Simulation summary

Within DFT-PBEsol, Ba2RuFeO6 [I4/mmm] (remark: doubtful) is found to have an average volume per atom of 13 Å^3/atom. CoCu2In4 [R-3m] was studied in PBEsol+DMFT, where its long-time d-shell moment in the paramagnet (maximum over sites) equals 0.587 Bohr magnetons, its instantaneous d-shell moment (maximum over sites) equals 1.469 Bohr magnetons and its quasiparticle mass renormalization equals 1.725. Within DFT-r2SCAN, Hf4CrN5 [R-3m] is found to have a calculated Eg of 0.0 eV. Within r2SCAN+D3(BJ), HfZrMoTiO8 [P222] (+1.6% [010] uniaxial strain) is found to have a calculated Eg of 0.6 eV. Within DFT-PBEsol, C4H7I2NTe2 [Cc] (+3.6% strain along the [001] axis, no transverse cell relaxation) (remark: doubtful) is found to have an electron effective mass m* of 2.04 m₀. Within DFT-PBEsol, CsAgAu2Se2 [C2/m] (biaxially strained by -0.8% in the (001) plane) (remark: doubtful) is found to have an electron effective mass m* of 0.41 m₀. Within DFT-HSE06, Mg2FeH6 [Fm-3m] is found to have a calculated Eg of 4.2 eV. Within DFT-r2SCAN, Pb3HgSTe3 [R3m] (remark: doubtful: the gap is so narrow that the bands may be inverted) is found to have an electron effective mass m* of 0.19 m₀. V10Ru [C2/m] (biaxially strained by -1% in the (001) plane) was studied in DFT-PBEsol, where its calculated Eg equals 0.0 eV. SbNO [I2_12_12_1] (-4.5% [001] uniaxial strain) was studied in DFT-r2SCAN, where its hole conductivity effective mass (directional harmonic mean) equals 2.750 m₀, its energy difference ΔE with respect to the unstrained lattice equals 1.885 meV atom⁻¹ and its σ (uniaxial, tension positive) equals -0.666 GPa. Within DFT-HSE06, Rb3KCu2As2 [Pm] (constrained to the Rb3KCu2P2 lattice) is found to have an average distance from each atom to its closest neighbor of 2.892 Å and an average nearest-neighbor distance at the 2-coordinate As site of 2.330 Å. Within DFT-PBEsol, Ta2O5 [Pmmn] (-0.5% [100] uniaxial strain) is found to have a longest Ta bond length in the first coordination shell of 2.200 Å and an average transverse strain of 0.149 %. Hg2CrAl3O8 [R-3m] was studied in DFT-PBEsol, where its electron effective mass m* equals 0.23 m₀. Within DD-r2SCANH, C3H9ISn [P21/m] (at 4.5 GPa) (remark: doubtful: the cells may differ in a second way, such as a distortion that only some of them made, so their differences needn't come from the stated change) is found to have a calculated direct band gap of 5.589 eV. C14H14Cl2HgN2O [P-1] was studied in rVV10, where its electron effective mass m* equals 2.70 m₀. Within TPSS, HfPtS3Te [P3m1] (+1.5% [0001] uniaxial strain) is found to have an electron effective mass m* of 0.63 m₀. Within MACE-MPA-0+D3(BJ) (machine-learned potential), AlSeCl [Pmmn] is found to have an E_form of -1.2 eV/atom. Within DFT-PBEsol, Nb6CoRh [P-4m2] is found to have an average volume per atom of 16 Å^3/atom. Al4NP2Sb [P1] was studied in PET-OMAD-S (machine-learned potential), where its isotropic shear modulus μ (Hill approximation) equals 35.01 GPa, its VRH Young's modulus equals 90.39 GPa, its max. Γ phonon freq. (computed cell) equals 757.2 cm⁻¹, its energy relative to the Pm ordering with 46% unlike pairs equals -9.151 meV atom⁻¹, its Poisson's ratio νH in the Hill approximation equals 0.291 and its polycrystalline longitudinal sound velocity equals 6.121 km/s. Ni3Cu2Ga [Cmmm] (+3% [001] uniaxial strain) was studied in DFT-r2SCAN, where its longest Ga bond length in the first coordination shell equals 2.578 Å and its average transverse strain equals -1.297 %. Within DFT-r2SCAN, Ag3Sn2Sb [P4/mmm] (constrained to the Cu3Sn2Sb lattice) is found to have a calculated Eg of 0.0 eV. PdCo3SiGe3 [Cm] (-2.4% biaxial (100) strain at constant perpendicular cell length) was studied in r2SCAN+rVV10, where its density of states within about 0.2 eV of the Fermi energy equals 0.452 states/eV per atom, its energy difference ΔE with respect to the unstrained lattice equals 19.32 meV atom⁻¹ and its mean in-plane stress (negative in compression) equals -10.45 GPa. Within DFT (LDA), CaCu2Al [R-3m] is found to have a density of states within about 0.2 eV of the Fermi energy of 0.446 states/eV per atom, a mean magnitude of the group velocity on the Fermi surface of 7.286 10⁵ m/s, an isotropic shear modulus μ (Hill approximation) of 35.95 GPa, a VRH Young's modulus of 90.97 GPa, a stiffness matrix element C11 of 173.2 GPa and a stiffness matrix element C12 of 57.18 GPa. Within DFT-HSE06, CsNa4LiBi2 [P3m1] (remark: doubtful: the gap is so narrow that the bands may be crossed or inverted) is found to have a calculated direct band gap of 0.128 eV.